First-principles data

## TaMoNi12Ga2 in No. 139
SG4 results
density of electronic states g(E) within roughly 0.4 eV on either side of the Fermi level: 0.595 states/eV per atom

## K2FeO4 in No. 63
PET-OMat-S (machine-learned potential) results
shear modulus (VRH average): 9.41 GPa
modulus of elasticity (Hill average): 25.21 GPa
Poisson's ratio (Hill): 0.340
polycrystalline longitudinal sound velocity: 3.925 km s⁻¹
vt (polycrystal): 1.933 km s⁻¹
elastic-constant Debye temperature TD: 243.6 K

## Lu2S3 in No. 166
HSE06+D3 results
a: 3.903 Å
lattice parameter c: 29.00 Å
volumetric mass density: 5.808 g/cm^3
average distance from each atom to its closest neighbor: 2.625 Å
shortest center-to-vertex distance in the Lu coordination polyhedron: 2.566 Å
first-shell Lu bond distance (max.): 2.865 Å
experiment: Lu2S3 (corundum, R-3c): density 6.25 g/cm³ (X-ray density, X-ray diffraction)

## FePdMn2N in No. 123
TM results
remark: doubtful
atomic volume: 11.9 Å³/atom

## Sc3Pd2GaSn3 in No. 174
TM results
density of electronic states g(E) within roughly 0.2 eV on either side of the Fermi level: 0.556 states/eV per atom

## Rb3TeO3F3 in R3
r²SCAN results
elastic constant C33: 42.15 GPa
elastic constant C44: 18.67 GPa
Poisson's ratio (Hill): 0.323
polycrystalline longitudinal sound velocity: 3.578 km s⁻¹
vt (polycrystal): 1.829 km s⁻¹
elastic-constant Debye temperature TD: 228.5 K

## Ge2Bi2S5, sheet, constrained to the Ge2Bi2Se5 lattice
revTPSS results
electron band mass: 0.15 m_e

## LuNb2Al4 in No. 139, +2% isotropic strain within the (001) plane
PET-MAD-S 1.6 (machine-learned potential) results
atomic volume: 18.5 Å³/atom

## CaAg5AlGa in No. 63
PBEsol results
E_form: -0.14 eV atom⁻¹

## RbCrSe2O8 in P-3
r²SCAN results
magnetic moment per atom: 0.25 Bohr magnetons per atom

## Hf2MnAu9 in No. 123
PBEsol results
atomic volume: 17.5 Å³/atom

## perovskite-type CeRh3B
PBEsol results
shear modulus (VRH average): 62.32 GPa
modulus of elasticity (Hill average): 169.9 GPa
elastic constant C11: 342.1 GPa
elastic constant C12: 139.2 GPa
elastic constant C44: 44.49 GPa
Poisson's ratio (Hill): 0.363

## PbMn2F6 in P-31m, spins ferromagnetic
SCAN+rVV10 results
E_form: -2.73 eV atom⁻¹

## Cs2KIrO6 in No. 225
PBEsol results
remark: doubtful
hole effective mass (harmonic mean over directions): 4.996 m_e

## Hf6VSb2 in No. 189, shear strain of +1.8% between the [1-100] and [0001] directions
r²SCAN results
density of electronic states g(E) within roughly 0.2 eV on either side of the Fermi level: 0.740 states/eV per atom
E_strained − E_unstrained: 1.792 meV per atom
τ: 1.511 GPa

## TiPdNi2Ge2 in No. 99
PBEsol results
vt (polycrystal): 2.215 km s⁻¹
elastic-constant Debye temperature TD: 312.1 K